Simulation summary

Crystal, Symmetry, System, Functional, Result
Ge₆S₅Se, P3̄m1, -, DFT (r2SCAN), formation enthalpy -0.15 eV per atom
BaSiF6, Fm-3m, "+4.5% biaxial strain in the (001) plane, other dimensions held", DFT (PBEsol), static dielectric constant 7.3